Computed values

1. CaSrO$_4$ (P2/c): HSE06 lowest optical phonon frequency at Γ (imaginary shown as negative) 98.81 cm-1